Calculated properties

A 2D sheet of tungsten ditelluride was studied in PBEsol (remark: without LO-TO splitting), where its top zone-centre optical mode equals 249 cm-1.
Within GFN1-xTB (tight binding), ordered AlP0.5As0.5 in R3m, no. 160 (remark: without LO-TO splitting) is found to have a top zone-centre optical mode of 392 cm-1.
ordered In0.75Ga0.25P in P-4m2, no. 115 (-1.6% biaxial strain in the (001) plane) was studied in PBE (remark: without LO-TO splitting), where its top zone-centre optical mode equals 341 cm-1.
Within r2SCAN, Li2AgSn in F-43m, no. 216 (remark: without LO-TO splitting) is found to have a top zone-centre optical mode of 334 cm-1.